Relaxed structures from a DFT study of the reaction Si-H* + CoCp2 → Si-C5H5* + CoH(C5H5) (ligand's swap with surface hydrogen) on Si(100)-(2×1), with one H on each dimer atom

They can include metastable forms and reference structures, such as a clean host or a free molecule. Learned potentials proposed many of the starting structures, and made any amorphous part.

A slab (10 C, 1 Co, 34 H and 56 Si atoms, net moment 1 μB), relaxed in r2SCAN+rVV10 with the first 32 atoms held:
101
Lattice="10.8715 0 0 0 10.8715 0 0 0 30" pbc="T T F"
H 0.806 0.806 6.005
H 6.239 0.804 6
H 1.912 1.912 6.005
H 7.35 1.914 6
H 3.524 3.524 6.005
H 8.957 3.522 6
H 4.63 4.63 6.005
H 10.068 4.632 6
H 0.804 6.239 6
H 6.242 6.242 6.005
H 7.348 7.348 6.005
H 1.914 7.35 6
H 3.522 8.957 6
H 8.959 8.959 6.005
H 4.632 10.068 6
H 10.066 10.066 6.005
Si 0 0 6.928
Si 5.436 0 6.928
Si 2.718 2.718 6.928
Si 8.154 2.718 6.928
Si 0 5.436 6.928
Si 5.436 5.436 6.928
Si 2.718 8.154 6.928
Si 8.154 8.154 6.928
Si 4.077 1.359 8.287
Si 9.513 1.359 8.287
Si 1.359 4.077 8.287
Si 6.795 4.077 8.287
Si 4.077 6.795 8.287
Si 9.513 6.795 8.287
Si 1.359 9.513 8.287
Si 6.795 9.513 8.287
Si 8.13 0.023 9.643
Si 5.459 2.695 9.643
Si 10.848 2.741 9.641
Si 8.177 5.412 9.641
Si 2.695 5.458 9.643
Si 0.023 8.131 9.643
Si 5.413 8.177 9.641
Si 2.741 10.849 9.641
Si 1.359 1.359 10.914
Si 4.077 4.076 10.918
Si 6.795 6.795 10.914
Si 9.512 9.513 10.917
Si 6.795 1.359 11.083
Si 9.512 4.076 11.081
Si 1.359 6.795 11.082
Si 4.077 9.513 11.081
Si 0.002 0.001 12.227
Si 2.716 2.717 12.228
Si 5.436 5.438 12.227
Si 8.153 8.151 12.227
Si 5.435 0 12.482
Si 8.154 2.719 12.481
Si -0.001 5.435 12.48
Si 2.719 8.155 12.48
Si 9.593 1.284 13.719
Si 3.997 1.434 13.72
Si 1.434 3.999 13.72
Si 6.72 4.157 13.72
Si 4.154 6.72 13.719
Si 9.435 6.869 13.719
Si 6.869 9.432 13.719
Si 1.284 9.59 13.718
Si 2.208 0.506 14.94
Si 0.509 2.211 14.94
Si 4.922 3.232 14.924
Si 3.222 4.932 14.932
Si 7.647 5.945 14.94
Si 5.942 7.644 14.94
Si 10.368 8.657 14.931
Si 8.669 10.357 14.921
H 2.585 0.123 16.334
H 0.131 2.592 16.335
H 5.298 2.857 16.318
H 2.85 5.304 16.331
H 8.029 5.567 16.335
H 5.561 8.021 16.335
H 10.739 8.286 16.33
H 8.294 10.733 16.315
H 5.602 0.141 16.575
H 8.009 2.563 16.595
C 5.582 0.135 17.655
C 8.009 2.571 17.675
H 9.488 0.969 18.183
H 4.077 1.695 18.155
H 6.444 4.068 18.182
H 7.18 9.527 18.173
C 4.79 0.954 18.483
C 8.783 1.713 18.523
C 7.184 3.353 18.507
C 6.432 10.229 18.508
Co 6.796 1.342 18.875
C 5.116 0.652 19.853
C 8.511 2.045 19.882
C 7.478 3.011 19.875
C 6.084 10.492 19.865
H 4.68 1.127 20.718
H 6.998 3.437 20.742
H 6.547 10.058 20.737
H 8.941 1.573 20.751

A slab (10 C, 1 Co, 34 H and 56 Si atoms, net moment 1 μB), relaxed in r2SCAN+rVV10 with the first 32 atoms held:
101
Lattice="10.8715 0 0 0 10.8715 0 0 0 30" pbc="T T F"
H 0.806 0.806 6.005
H 6.239 0.804 6
H 1.912 1.912 6.005
H 7.35 1.914 6
H 3.524 3.524 6.005
H 8.957 3.522 6
H 4.63 4.63 6.005
H 10.068 4.632 6
H 0.804 6.239 6
H 6.242 6.242 6.005
H 7.348 7.348 6.005
H 1.914 7.35 6
H 3.522 8.957 6
H 8.959 8.959 6.005
H 4.632 10.068 6
H 10.066 10.066 6.005
Si 0 0 6.928
Si 5.436 0 6.928
Si 2.718 2.718 6.928
Si 8.154 2.718 6.928
Si 0 5.436 6.928
Si 5.436 5.436 6.928
Si 2.718 8.154 6.928
Si 8.154 8.154 6.928
Si 4.077 1.359 8.287
Si 9.513 1.359 8.287
Si 1.359 4.077 8.287
Si 6.795 4.077 8.287
Si 4.077 6.795 8.287
Si 9.513 6.795 8.287
Si 1.359 9.513 8.287
Si 6.795 9.513 8.287
Si 8.13 0.023 9.643
Si 5.459 2.695 9.643
Si 10.848 2.741 9.641
Si 8.177 5.412 9.641
Si 2.695 5.458 9.643
Si 0.023 8.131 9.643
Si 5.413 8.177 9.641
Si 2.741 10.849 9.641
Si 1.359 1.359 10.914
Si 4.077 4.076 10.918
Si 6.795 6.795 10.914
Si 9.512 9.513 10.917
Si 6.795 1.359 11.083
Si 9.512 4.077 11.081
Si 1.359 6.795 11.082
Si 4.077 9.513 11.081
Si 0.002 0.001 12.227
Si 2.716 2.717 12.228
Si 5.436 5.438 12.228
Si 8.153 8.152 12.227
Si 5.435 0 12.482
Si 8.154 2.719 12.482
Si 10.87 5.435 12.48
Si 2.719 8.155 12.48
Si 9.593 1.284 13.719
Si 3.997 1.434 13.72
Si 1.434 4 13.719
Si 6.719 4.157 13.72
Si 4.154 6.72 13.719
Si 9.435 6.869 13.719
Si 6.869 9.432 13.719
Si 1.285 9.59 13.719
Si 2.208 0.506 14.94
Si 0.509 2.211 14.94
Si 4.922 3.232 14.924
Si 3.222 4.932 14.932
Si 7.647 5.945 14.94
Si 5.942 7.645 14.94
Si 10.368 8.657 14.931
Si 8.669 10.357 14.921
H 2.585 0.124 16.335
H 0.131 2.593 16.335
H 5.297 2.857 16.318
H 2.85 5.304 16.331
H 8.03 5.568 16.335
H 5.56 8.022 16.335
H 10.739 8.286 16.33
H 8.295 10.733 16.315
H 5.602 0.153 16.581
H 8.01 2.56 16.587
C 5.587 0.145 17.661
C 8.012 2.572 17.667
H 9.501 0.978 18.177
H 4.075 1.696 18.17
H 6.452 4.075 18.17
H 7.184 9.528 18.165
C 4.791 0.956 18.493
C 8.794 1.72 18.517
C 7.192 3.362 18.496
C 6.439 10.231 18.508
Co 6.805 1.347 18.872
C 5.136 0.659 19.858
C 8.524 2.055 19.872
C 7.483 3.017 19.862
C 6.1 10.492 19.864
H 4.708 1.134 20.728
H 8.955 1.587 20.743
H 7.003 3.444 20.73
H 6.567 10.057 20.733

A slab (10 C, 1 Co, 34 H and 56 Si atoms, net moment 1 μB), relaxed in r2SCAN+rVV10 with the first 32 atoms held:
101
Lattice="10.8715 0 0 0 10.8715 0 0 0 30" pbc="T T F"
H 0.806 0.806 6.005
H 6.239 0.804 6
H 1.912 1.912 6.005
H 7.35 1.914 6
H 3.524 3.524 6.005
H 8.957 3.522 6
H 4.63 4.63 6.005
H 10.068 4.632 6
H 0.804 6.239 6
H 6.242 6.242 6.005
H 7.348 7.348 6.005
H 1.914 7.35 6
H 3.522 8.957 6
H 8.959 8.959 6.005
H 4.632 10.068 6
H 10.066 10.066 6.005
Si 0 0 6.928
Si 5.436 0 6.928
Si 2.718 2.718 6.928
Si 8.154 2.718 6.928
Si 0 5.436 6.928
Si 5.436 5.436 6.928
Si 2.718 8.154 6.928
Si 8.154 8.154 6.928
Si 4.077 1.359 8.287
Si 9.513 1.359 8.287
Si 1.359 4.077 8.287
Si 6.795 4.077 8.287
Si 4.077 6.795 8.287
Si 9.513 6.795 8.287
Si 1.359 9.513 8.287
Si 6.795 9.513 8.287
Si 8.131 0.023 9.643
Si 5.459 2.695 9.643
Si 10.849 2.741 9.641
Si 8.177 5.412 9.642
Si 2.695 5.458 9.643
Si 0.023 8.13 9.643
Si 5.413 8.177 9.642
Si 2.741 10.848 9.642
Si 1.361 1.361 10.914
Si 4.076 4.077 10.917
Si 6.793 6.793 10.915
Si 9.513 9.512 10.917
Si 6.795 1.359 11.083
Si 9.513 4.077 11.082
Si 1.359 6.794 11.083
Si 4.077 9.512 11.081
Si 0.003 0.003 12.224
Si 2.718 2.718 12.229
Si 5.435 5.436 12.229
Si 8.152 8.151 12.226
Si 5.434 0.001 12.481
Si 8.154 2.719 12.481
Si 0.001 5.433 12.481
Si 2.72 8.153 12.481
Si 9.594 1.284 13.717
Si 4 1.436 13.722
Si 1.437 3.999 13.723
Si 6.717 4.153 13.721
Si 4.154 6.716 13.723
Si 9.433 6.867 13.718
Si 6.867 9.432 13.717
Si 1.285 9.594 13.716
Si 2.212 0.508 14.941
Si 0.509 2.21 14.941
Si 4.928 3.225 14.939
Si 3.226 4.927 14.94
Si 7.645 5.941 14.938
Si 5.943 7.644 14.94
Si 10.366 8.659 14.922
Si 8.659 10.363 14.921
H 2.592 0.125 16.335
H 0.127 2.589 16.336
H 5.308 2.846 16.334
H 2.847 5.306 16.334
H 8.022 5.558 16.333
H 5.564 8.024 16.335
H 10.763 8.281 16.312
H 8.278 10.759 16.311
H 10.642 10.693 17.207
H 9.19 7.366 17.864
H 7.361 9.336 18.01
C 10.76 10.725 18.279
H 1.461 9.196 18.66
C 8.835 7.833 18.769
C 7.877 8.894 18.848
H 9.265 1.418 18.874
C 0.789 9.949 19.04
C 10.026 0.712 19.17
Co 9.66 9.583 19.614
C 9.302 7.589 20.076
C 7.67 9.222 20.221
H 10.072 6.886 20.357
C 0.549 10.257 20.412
C 10.461 0.448 20.484
H 7.007 9.984 20.598
C 8.591 8.461 20.975
H 1.044 9.8 21.256
H 10.081 0.898 21.388
H 8.736 8.513 22.043

A slab (10 C, 1 Co, 34 H and 56 Si atoms, net moment 1 μB), relaxed in r2SCAN+rVV10 with the first 32 atoms held:
101
Lattice="10.8715 0 0 0 10.8715 0 0 0 30" pbc="T T F"
H 0.806 0.806 6.006
H 6.239 0.804 6
H 1.912 1.912 6.006
H 7.35 1.914 6
H 3.524 3.524 6.006
H 8.957 3.522 6
H 4.63 4.63 6.006
H 10.068 4.632 6
H 0.804 6.239 6
H 6.242 6.242 6.006
H 7.348 7.348 6.006
H 1.914 7.35 6
H 3.522 8.957 6
H 8.959 8.959 6.006
H 4.632 10.068 6
H 10.066 10.066 6.006
Si 0 0 6.928
Si 5.436 0 6.928
Si 2.718 2.718 6.928
Si 8.154 2.718 6.928
Si 0 5.436 6.928
Si 5.436 5.436 6.928
Si 2.718 8.154 6.928
Si 8.154 8.154 6.928
Si 4.077 1.359 8.287
Si 9.513 1.359 8.287
Si 1.359 4.077 8.287
Si 6.795 4.077 8.287
Si 4.077 6.795 8.287
Si 9.513 6.795 8.287
Si 1.359 9.513 8.287
Si 6.795 9.513 8.287
Si 8.131 0.024 9.643
Si 5.459 2.695 9.643
Si 10.848 2.741 9.642
Si 8.177 5.413 9.642
Si 2.696 5.459 9.643
Si 0.023 8.131 9.643
Si 5.413 8.177 9.642
Si 2.741 10.849 9.642
Si 1.36 1.359 10.915
Si 4.078 4.077 10.918
Si 6.795 6.794 10.914
Si 9.512 9.513 10.918
Si 6.795 1.359 11.084
Si 9.512 4.077 11.081
Si 1.359 6.795 11.083
Si 4.077 9.513 11.081
Si 0.003 0.001 12.227
Si 2.716 2.717 12.228
Si 5.437 5.438 12.228
Si 8.153 8.151 12.227
Si 5.435 0 12.482
Si 8.154 2.719 12.483
Si -0.001 5.435 12.48
Si 2.719 8.155 12.48
Si 9.593 1.284 13.72
Si 3.997 1.435 13.721
Si 1.434 4 13.72
Si 6.719 4.157 13.722
Si 4.155 6.72 13.72
Si 9.435 6.869 13.719
Si 6.87 9.432 13.719
Si 1.285 9.59 13.719
Si 2.209 0.506 14.941
Si 0.509 2.212 14.94
Si 4.921 3.233 14.926
Si 3.221 4.933 14.933
Si 7.648 5.946 14.941
Si 5.942 7.645 14.94
Si 10.369 8.656 14.931
Si 8.669 10.356 14.921
H 2.586 0.124 16.336
H 0.132 2.594 16.335
H 5.295 2.858 16.322
H 2.849 5.305 16.331
H 8.031 5.569 16.335
H 5.561 8.023 16.335
H 10.74 8.286 16.331
H 8.295 10.729 16.315
H 5.613 0.167 16.591
H 7.988 2.529 16.579
C 5.603 0.159 17.671
C 8 2.547 17.659
H 9.529 0.979 18.151
H 4.06 1.681 18.181
H 6.482 4.097 18.163
H 7.174 9.502 18.157
C 4.779 0.945 18.504
C 8.825 1.719 18.5
C 7.218 3.379 18.488
C 6.438 10.208 18.509
Co 6.818 1.344 18.865
C 8.548 2.039 19.845
C 7.497 3.01 19.841
C 5.158 0.67 19.855
C 6.127 10.49 19.856
H 4.743 1.145 20.732
H 8.98 1.573 20.717
H 7.027 3.432 20.716
H 6.599 10.061 20.725

A slab (5 C, 28 H and 56 Si atoms), relaxed in r2SCAN+rVV10 with the first 32 atoms held:
89
Lattice="10.8715 0 0 0 10.8715 0 0 0 30" pbc="T T F"
H 0.806 0.806 6.005
H 6.239 0.804 6
H 1.912 1.912 6.005
H 7.35 1.914 6
H 3.524 3.524 6.005
H 8.957 3.522 6
H 4.63 4.63 6.005
H 10.068 4.632 6
H 0.804 6.239 6
H 6.242 6.242 6.005
H 7.348 7.348 6.005
H 1.914 7.35 6
H 3.522 8.957 6
H 8.959 8.959 6.005
H 4.632 10.068 6
H 10.066 10.066 6.005
Si 0 0 6.928
Si 5.436 0 6.928
Si 2.718 2.718 6.928
Si 8.154 2.718 6.928
Si 0 5.436 6.928
Si 5.436 5.436 6.928
Si 2.718 8.154 6.928
Si 8.154 8.154 6.928
Si 4.077 1.359 8.287
Si 9.513 1.359 8.287
Si 1.359 4.077 8.287
Si 6.795 4.077 8.287
Si 4.077 6.795 8.287
Si 9.513 6.795 8.287
Si 1.359 9.513 8.287
Si 6.795 9.513 8.287
Si 8.131 0.024 9.646
Si 5.464 2.693 9.642
Si 10.847 2.739 9.643
Si 8.177 5.408 9.641
Si 2.696 5.459 9.642
Si 0.022 8.136 9.644
Si 5.413 8.178 9.642
Si 2.736 10.851 9.645
Si 1.349 1.354 10.925
Si 4.083 4.077 10.911
Si 6.795 6.791 10.911
Si 9.516 9.519 10.925
Si 6.799 1.361 11.09
Si 9.503 4.065 11.083
Si 1.359 6.798 11.078
Si 4.08 9.52 11.079
Si 2.725 2.715 12.218
Si 5.439 5.435 12.233
Si 8.158 8.144 12.223
Si 10.856 0.012 12.263
Si 5.44 0.003 12.487
Si 8.152 2.711 12.509
Si 10.867 5.428 12.462
Si 2.721 8.164 12.474
Si 4 1.44 13.726
Si 1.436 4.002 13.688
Si 6.711 4.152 13.739
Si 4.153 6.731 13.711
Si 9.439 6.853 13.709
Si 6.885 9.432 13.711
Si 1.291 9.59 13.726
Si 9.579 1.288 13.788
Si 2.212 0.513 14.947
Si 0.529 2.236 14.947
Si 4.891 3.256 14.938
Si 3.198 4.954 14.914
Si 7.648 5.944 14.943
Si 5.946 7.65 14.931
Si 10.382 8.628 14.922
Si 8.676 10.322 14.964
H 2.597 0.138 16.342
H 6.197 0.803 16.299
H 0.237 2.688 16.332
H 2.81 5.327 16.308
H 8.029 5.581 16.341
H 5.569 8.032 16.327
H 10.747 8.246 16.321
H 5.198 2.922 16.357
C 7.176 0.864 16.752
C 8.137 10.613 16.795
H 7.744 9.644 17.117
C 7.749 1.948 17.341
H 7.311 2.933 17.422
C 9.292 0.274 17.551
C 9.051 1.577 17.844
H 10.176 10.573 17.794
H 9.726 2.247 18.357

A slab (5 C, 28 H and 56 Si atoms), relaxed in r2SCAN+rVV10 with the first 32 atoms held:
89
Lattice="10.8715 0 0 0 10.8715 0 0 0 30" pbc="T T F"
H 0.806 0.806 6.005
H 6.239 0.804 6
H 1.912 1.912 6.005
H 7.35 1.914 6
H 3.524 3.524 6.005
H 8.957 3.522 6
H 4.63 4.63 6.005
H 10.068 4.632 6
H 0.804 6.239 6
H 6.242 6.242 6.005
H 7.348 7.348 6.005
H 1.914 7.35 6
H 3.522 8.957 6
H 8.959 8.959 6.005
H 4.632 10.068 6
H 10.066 10.066 6.005
Si 0 0 6.928
Si 5.436 0 6.928
Si 2.718 2.718 6.928
Si 8.154 2.718 6.928
Si 0 5.436 6.928
Si 5.436 5.436 6.928
Si 2.718 8.154 6.928
Si 8.154 8.154 6.928
Si 4.077 1.359 8.287
Si 9.513 1.359 8.287
Si 1.359 4.077 8.287
Si 6.795 4.077 8.287
Si 4.077 6.795 8.287
Si 9.513 6.795 8.287
Si 1.359 9.513 8.287
Si 6.795 9.513 8.287
Si 8.131 0.023 9.645
Si 5.465 2.688 9.638
Si 10.848 2.74 9.644
Si 8.177 5.414 9.645
Si 2.693 5.46 9.641
Si 0.018 8.136 9.643
Si 5.413 8.177 9.644
Si 2.74 10.848 9.645
Si 1.353 1.355 10.92
Si 4.082 4.071 10.9
Si 6.799 6.802 10.921
Si 9.509 9.515 10.927
Si 6.796 1.357 11.088
Si 9.51 4.073 11.085
Si 1.353 6.8 11.077
Si 4.08 9.515 11.085
Si 10.865 0.002 12.25
Si 2.728 2.715 12.215
Si 5.439 5.426 12.215
Si 8.15 8.162 12.251
Si 8.156 2.711 12.493
Si 10.865 5.442 12.475
Si 2.711 8.159 12.476
Si 5.442 10.869 12.494
Si 3.999 1.436 13.721
Si 1.446 4.008 13.688
Si 6.718 4.154 13.721
Si 4.145 6.707 13.688
Si 9.438 6.873 13.733
Si 1.28 9.587 13.734
Si 9.579 1.275 13.757
Si 6.878 9.447 13.761
Si 2.208 0.514 14.945
Si 0.524 2.236 14.917
Si 4.924 3.229 14.936
Si 3.222 4.932 14.926
Si 7.64 5.944 14.945
Si 5.919 7.628 14.918
Si 10.382 8.641 14.967
Si 8.682 10.346 15.015
H 2.584 0.152 16.345
H 0.198 2.699 16.297
H 5.3 2.854 16.333
H 2.836 5.317 16.316
H 8.003 5.568 16.344
H 5.454 7.948 16.299
H 10.799 8.221 16.335
H 7.479 0.729 16.773
C 8.233 10.811 16.844
H 10.074 1.187 17.308
H 6.902 9.029 17.297
C 9.51 0.289 17.508
C 7.824 9.549 17.502
C 8.798 9.171 18.369
C 9.84 10.168 18.374
H 8.801 8.266 18.961
H 10.741 10.122 18.969

A slab (5 C, 28 H and 56 Si atoms), relaxed in r2SCAN+rVV10 with the first 32 atoms held:
89
Lattice="10.8715 0 0 0 10.8715 0 0 0 30" pbc="T T F"
H 0.806 0.806 6.005
H 6.239 0.804 6
H 1.912 1.912 6.005
H 7.35 1.914 6
H 3.524 3.524 6.005
H 8.957 3.522 6
H 4.63 4.63 6.005
H 10.068 4.632 6
H 0.804 6.239 6
H 6.242 6.242 6.005
H 7.348 7.348 6.005
H 1.914 7.35 6
H 3.522 8.957 6
H 8.959 8.959 6.005
H 4.632 10.068 6
H 10.066 10.066 6.005
Si 0 0 6.928
Si 5.436 0 6.928
Si 2.718 2.718 6.928
Si 8.154 2.718 6.928
Si 0 5.436 6.928
Si 5.436 5.436 6.928
Si 2.718 8.154 6.928
Si 8.154 8.154 6.928
Si 4.077 1.359 8.287
Si 9.513 1.359 8.287
Si 1.359 4.077 8.287
Si 6.795 4.077 8.287
Si 4.077 6.795 8.287
Si 9.513 6.795 8.287
Si 1.359 9.513 8.287
Si 6.795 9.513 8.287
Si 8.131 0.023 9.645
Si 5.465 2.688 9.638
Si 10.848 2.741 9.644
Si 8.177 5.413 9.645
Si 2.693 5.46 9.641
Si 0.018 8.136 9.643
Si 5.414 8.177 9.643
Si 2.74 10.849 9.646
Si 1.351 1.355 10.921
Si 4.082 4.071 10.9
Si 6.799 6.8 10.919
Si 9.51 9.516 10.927
Si 6.798 1.357 11.089
Si 9.51 4.072 11.086
Si 1.354 6.799 11.077
Si 4.082 9.515 11.084
Si 2.728 2.714 12.215
Si 5.439 5.426 12.215
Si 8.153 8.159 12.248
Si 10.862 0.004 12.252
Si 8.157 2.711 12.496
Si 10.866 5.441 12.476
Si 2.712 8.16 12.473
Si 5.444 10.869 12.493
Si 4.001 1.436 13.721
Si 1.446 4.006 13.688
Si 6.718 4.155 13.721
Si 4.144 6.708 13.688
Si 9.439 6.873 13.733
Si 1.283 9.588 13.729
Si 9.576 1.275 13.766
Si 6.88 9.443 13.755
Si 2.211 0.511 14.943
Si 0.527 2.233 14.92
Si 4.924 3.23 14.935
Si 3.221 4.931 14.925
Si 7.64 5.946 14.945
Si 5.918 7.63 14.916
Si 10.389 8.642 14.964
Si 8.679 10.338 15.017
H 2.588 0.146 16.342
H 0.211 2.698 16.302
H 5.298 2.858 16.334
H 2.835 5.317 16.315
H 8.003 5.57 16.345
H 5.457 7.962 16.296
H 10.814 8.224 16.329
H 7.378 0.603 16.789
C 8.202 10.757 16.85
H 9.922 1.297 17.297
H 7.049 8.854 17.31
C 9.45 0.349 17.498
C 7.919 9.459 17.506
C 8.937 9.169 18.358
C 9.884 10.257 18.352
H 9.035 8.264 18.939
H 10.796 10.289 18.931

A slab (5 C, 28 H and 56 Si atoms), relaxed in r2SCAN+rVV10 with the first 32 atoms held:
89
Lattice="10.8715 0 0 0 10.8715 0 0 0 30" pbc="T T F"
H 0.806 0.806 6.006
H 6.239 0.804 6
H 1.912 1.912 6.006
H 7.35 1.914 6
H 3.524 3.524 6.006
H 8.957 3.522 6
H 4.63 4.63 6.006
H 10.068 4.632 6
H 0.804 6.239 6
H 6.242 6.242 6.006
H 7.348 7.348 6.006
H 1.914 7.35 6
H 3.522 8.957 6
H 8.959 8.959 6.006
H 4.632 10.068 6
H 10.066 10.066 6.006
Si 0 0 6.928
Si 5.436 0 6.928
Si 2.718 2.718 6.928
Si 8.154 2.718 6.928
Si 0 5.436 6.928
Si 5.436 5.436 6.928
Si 2.718 8.154 6.928
Si 8.154 8.154 6.928
Si 4.077 1.359 8.287
Si 9.513 1.359 8.287
Si 1.359 4.077 8.287
Si 6.795 4.077 8.287
Si 4.077 6.795 8.287
Si 9.513 6.795 8.287
Si 1.359 9.513 8.287
Si 6.795 9.513 8.287
Si 8.13 0.023 9.647
Si 5.461 2.69 9.643
Si 10.848 2.741 9.643
Si 8.175 5.418 9.645
Si 2.694 5.458 9.642
Si 0.018 8.132 9.644
Si 5.415 8.179 9.644
Si 2.746 10.849 9.642
Si 1.363 1.359 10.912
Si 4.077 4.07 10.912
Si 6.799 6.805 10.925
Si 9.506 9.509 10.925
Si 6.793 1.355 11.09
Si 9.505 4.074 11.08
Si 1.355 6.795 11.079
Si 4.089 9.522 11.084
Si 2.719 2.715 12.234
Si 5.439 5.428 12.218
Si 0.009 10.867 12.223
Si 8.142 8.169 12.263
Si 5.443 0.002 12.509
Si 8.151 2.714 12.488
Si 10.862 5.433 12.474
Si 2.726 8.158 12.462
Si 9.593 1.268 13.711
Si 4.002 1.443 13.739
Si 1.422 4.001 13.712
Si 6.713 4.154 13.727
Si 4.152 6.718 13.688
Si 9.435 6.863 13.726
Si 1.301 9.586 13.709
Si 6.866 9.446 13.788
Si 2.209 0.506 14.942
Si 0.504 2.207 14.931
Si 4.896 3.263 14.939
Si 3.2 4.957 14.915
Si 7.641 5.943 14.948
Si 5.918 7.625 14.947
Si 10.397 8.644 14.922
Si 8.703 10.349 14.964
H 2.573 0.125 16.341
H 7.326 1.948 16.29
H 0.122 2.584 16.327
H 2.828 5.345 16.309
H 8.016 5.558 16.342
H 5.466 7.919 16.332
H 10.781 8.278 16.321
H 5.23 2.956 16.358
C 7.274 0.97 16.747
C 8.406 0.02 16.792
H 9.371 0.424 17.114
C 6.196 0.389 17.337
H 5.207 0.819 17.417
C 7.884 9.735 17.554
H 8.465 8.858 17.802
C 6.579 9.965 17.846
H 5.915 9.287 18.364

A slab (5 C, 28 H and 56 Si atoms), relaxed in r2SCAN+rVV10 with the first 32 atoms held:
89
Lattice="10.8715 0 0 0 10.8715 0 0 0 30" pbc="T T F"
H 0.806 0.806 6.005
H 6.239 0.804 6
H 1.912 1.912 6.005
H 7.35 1.914 6
H 3.524 3.524 6.005
H 8.957 3.522 6
H 4.63 4.63 6.005
H 10.068 4.632 6
H 0.804 6.239 6
H 6.242 6.242 6.005
H 7.348 7.348 6.005
H 1.914 7.35 6
H 3.522 8.957 6
H 8.959 8.959 6.005
H 4.632 10.068 6
H 10.066 10.066 6.005
Si 0 0 6.928
Si 5.436 0 6.928
Si 2.718 2.718 6.928
Si 8.154 2.718 6.928
Si 0 5.436 6.928
Si 5.436 5.436 6.928
Si 2.718 8.154 6.928
Si 8.154 8.154 6.928
Si 4.077 1.359 8.287
Si 9.513 1.359 8.287
Si 1.359 4.077 8.287
Si 6.795 4.077 8.287
Si 4.077 6.795 8.287
Si 9.513 6.795 8.287
Si 1.359 9.513 8.287
Si 6.795 9.513 8.287
Si 8.131 0.023 9.646
Si 5.465 2.688 9.638
Si 10.848 2.74 9.644
Si 8.177 5.413 9.645
Si 2.693 5.46 9.641
Si 0.018 8.136 9.643
Si 5.413 8.177 9.643
Si 2.74 10.849 9.646
Si 1.352 1.355 10.921
Si 4.083 4.071 10.9
Si 6.799 6.801 10.919
Si 9.51 9.516 10.927
Si 6.797 1.357 11.088
Si 9.511 4.073 11.086
Si 1.353 6.8 11.077
Si 4.081 9.515 11.085
Si 2.729 2.715 12.216
Si 5.439 5.426 12.215
Si 8.152 8.159 12.249
Si 10.863 0.003 12.252
Si 8.157 2.711 12.495
Si 10.866 5.442 12.476
Si 2.712 8.159 12.475
Si 5.443 10.869 12.493
Si 4.001 1.435 13.721
Si 1.447 4.007 13.689
Si 6.719 4.155 13.721
Si 4.145 6.707 13.688
Si 9.439 6.873 13.734
Si 1.282 9.587 13.732
Si 9.577 1.275 13.763
Si 6.879 9.445 13.756
Si 2.211 0.512 14.945
Si 0.527 2.234 14.919
Si 4.926 3.229 14.936
Si 3.223 4.931 14.926
Si 7.639 5.947 14.946
Si 5.917 7.63 14.915
Si 10.385 8.642 14.967
Si 8.678 10.341 15.016
H 2.587 0.148 16.343
H 0.207 2.699 16.3
H 5.307 2.852 16.332
H 2.838 5.317 16.317
H 8.001 5.572 16.346
H 5.452 7.959 16.295
H 10.807 8.224 16.333
H 7.414 0.657 16.781
C 8.21 10.781 16.847
H 9.981 1.255 17.303
H 6.98 8.928 17.309
C 9.471 0.326 17.502
C 7.875 9.496 17.505
C 8.877 9.168 18.361
C 9.864 10.22 18.36
H 8.935 8.262 18.949
H 10.771 10.221 18.948

A molecule (5 C, 1 Co and 6 H atoms, net moment 3 μB), relaxed in r2SCAN+rVV10:
12
pbc="F F F"
H -1.806 1.144 -1.789
Co -1.251 0.383 -0.569
C 0.503 -0.976 -0.623
C 1.018 0.342 -0.599
C 0.555 0.977 0.577
C -0.249 0.049 1.294
C -0.281 -1.166 0.547
H 0.658 -1.702 -1.406
H 1.613 0.801 -1.373
H 0.755 1.997 0.866
H -0.727 0.225 2.245
H -0.788 -2.075 0.832
